DFT results

At the HSE06 level, ordered Mg₀.₂Cd₀.₈Se(010) (space group Cm) (d_slab = 6.4 Å) shows an electron affinity of 3.7 eV.